Computed values

formula & system & experiment & theory & calculated smallest direct gap [eV] \\
\hline
corundum-type Ga$_2$O$_3$(0001) surface & 6.7 Å film & bulk Ga2O3 (α (corundum), R-3c): smallest direct gap = 5.3 eV & GGA-PBE & 3.271 \\